First-principles data

rhombohedral InGaZnO₄ (R3m) with V substituting for 11.1% of the Zn (1.4×10²¹ dopants per cm³), crystalline, Ga and Zn in distinct layers, ordered neutral dopants, lattice constants fixed at pristine r2SCAN values, SOC neglected / LAK on r2SCAN geometries (remark: not checked against measurements) / mean energy of the lowest majority-spin V d level in the conduction band (above the valence band edge): 4.30 eV / bottom of the lowest majority-spin V d level in the conduction band (above the valence band edge): 4.07 eV / top of the lowest majority-spin V d level in the conduction band (above the valence band edge): 4.43 eV / filling of the lowest majority-spin V d level in the conduction band: 0.0 % / share on V of the lowest majority-spin V d level in the conduction band: 70 %